Compound; Symmetry; System; Theory; Result
GaAlO3; R3c; -; SevenNet-l3i5 (machine-learned potential); E_f -2.41 eV atom⁻¹
GeSe; -; sheet, +1.6% biaxial strain in its plane; HSE06@PBE; calculated minimum direct band gap 1.415 eV